First-principles data

Q: What does DFT-PBEsol give for hexagonal AlN (P63mc) (wurtzite, (11-20)[0001] shear, all other stress components relaxed)?
A: The Cauchy shear stress τ under 21% shear deformation is 21.2 GPa and the Cauchy shear stress τ under 24.5% shear deformation is 23.4 GPa.

Task: estimate the DFT (r2SCAN) result for Si (Fd-3m) (under a constant hydrostatic pressure of 8 GPa, in shear on (111) along [11-2], other stresses relaxed, stress and strain counted from the hydrostatic state).
Answer: Cauchy shear stress τ under 1.4% shear deformation 0.84 GPa, Cauchy shear stress τ under 3.5% shear deformation 2.05 GPa, Cauchy shear stress τ under 7% shear deformation 3.84 GPa, Cauchy shear stress τ under 10.5% shear deformation 5.25 GPa, Cauchy shear stress τ under 14% shear deformation 6.22 GPa and Cauchy shear stress τ under 17.5% shear deformation 6.95 GPa

Q: What does DFT (r2SCAN) give for an ordered alloy with Sc on 1 of 2 Ga sites in GaN (P63mc) (wurtzite structure, neutral GaScN2 cell of symmetry P3m1, Sc fills whole (0001) planes, in shear on (10-10) along [-12-10], other stresses relaxed)?
A: The Cauchy shear stress τ under 21% shear deformation is 8.10 GPa and the Cauchy shear stress τ under 24.5% shear deformation is 7.18 GPa.